Computed values

| Formula | System | Functional | Remark | Minimum dE_f/dε over defect orientations for biaxial tensile strain in the (001) plane, q = +1, EF at the VBM [meV/%] | (dE_f/dε_∥)_max over orientations, (001) biaxial strain, tension positive, q = +1, EF = E_VBM [meV/%] | Minimum ∂E_form/∂ε over orientations, uniaxial tension along [110] with lateral relaxation, charge state +1, Fermi level at Ev [meV/%] | Maximum strain derivative of the defect formation energy over orientations, uniaxial tension along [110], charge state +1, Fermi level at the VBM [meV/%] |
|---|---|---|---|---|---|---|---|
| cubic CaF2 | Na_Ca-Y_Ca associate, in its lowest form at each charge | HSE06 | the supercell may bias an open shell's anisotropy; not checked against measurements | -64 | 5 | -21 | 1 |